According to DFT-PBEsol, V<sub>2</sub>Ti<sub>3</sub>ZrN<sub>6</sub> (Pmm2) (-1.6% biaxial strain in the (001) plane) has a longest N bond length in the first coordination shell of 2.216 Å and a strain component in the direction normal to (001) of 1.262 %.
At the DFT-PBEsol level, Co<sub>2</sub>Mn<sub>2</sub>N (Cmmm) shows a longest N bond length in the first coordination shell of 1.915 Å.
At the DFT (r2SCAN) level, MoTi<sub>3</sub>N<sub>2</sub> (Imm2) shows a longest N bond length in the first coordination shell of 2.091 Å.
At the DFT-PBEsol level, TiHf<sub>3</sub>N<sub>2</sub> (Amm2) (+2.4% uniaxial strain along [001]) shows a longest N bond length in the first coordination shell of 2.259 Å and a mean transverse strain ε<sub>trans</sub> of -0.454 %.